At the r2SCAN+rVV10 level, monoclinic Ag2HgSnTe2S2 (20-1) (C2) (remark: perhaps lowered by a distortion) shows a specific surface energy of 0.4 J m⁻².
According to r²SCAN, cubic Fe2AlSi (210) (Pm-3m) has a specific surface energy of 2.1 J m⁻².
According to r²SCAN, the (11-20) surface of ScMnGe (P-62m) has a specific surface energy of 1.5 J m⁻².
At the r²SCAN level, orthorhombic Rh3Te2 (100) (Cmcm) shows a specific surface energy of 0.8 J m⁻².
According to vdW-DF-cx, rhombohedral PtTe (0001) (R-3m) has a specific surface energy of 0.3 J m⁻².
According to r²SCAN, the (130) surface of Hg8Cd7SbO16 (C2/m) (remark: perhaps lowered by a distortion) has a specific surface energy of 0.5 J m⁻².
At the r²SCAN level, triclinic Ba3NbO6 (011) (P1) shows a specific surface energy of 0.6 J m⁻².
At the r²SCAN level, cubic Na3Pd (331) (Fm-3m) shows a specific surface energy of 0.3 J m⁻².
At the r2SCAN+rVV10 level, the (102) surface of PbIBr (Pnma) shows a specific surface energy of 0.3 J m⁻².
At the r2SCAN+rVV10 level, rhombohedral SeF6 (2-1-13) (R-3) shows a specific surface energy of 0.1 J m⁻².
At the r2SCAN+rVV10 level, rhombohedral Rh3Te8 (11-20) (R-3) shows a specific surface energy of 0.8 J m⁻².
At the GGA-PBEsol level, cubic TiRhSn (211) (F-43m) shows a specific surface energy of 1.4 J m⁻².
At the r²SCAN level, monoclinic Hf2CoGe2 (001) (C2/m) (treated as non-magnetic) shows a specific surface energy of 1.5 J m⁻².
At the r2SCAN+rVV10 level, the (100) surface of Tm4AsS3 (Cmmm) shows a specific surface energy of 0.9 J m⁻².
According to r2SCAN+rVV10, tetragonal PbSnTe2 (100) (P4/mmm) has a specific surface energy of 0.4 J m⁻².
According to r2SCAN+rVV10, cubic Cs2PbBr6 (211) (Fm-3m) has a specific surface energy of 0.2 J m⁻².